Calculated properties

formula; symmetry; theory; refractive index at long wavelengths; electronic permittivity; refractive index at 589 nm; birefringence at long wavelengths; birefringence at 589 nm; onset of direct absorption at 1 per μm [eV]
Tl2CeSmS4; P2/m; r2SCAN+rVV10 shifted to the HSE06 gap; 2.39; 5.71; 2.50; 0.016; 0.011; 2.57
Ra3Te2Se; #164; r2SCAN shifted to the HSE06 gap with spin–orbit coupling; 2.25; 5.07; 2.43; 0.007; 0.007; 2.53